Q: What does PBEsol give for In6TeSe2S12 (space group I4/m, no. 87)?
A: The ΔH_mix relative to In2TeS4 (I4/m) and In2SeS4 (I4/m) is 2.689 meV per atom and the orientationally averaged effective hole mass (harmonic average) is 1.291 m_0.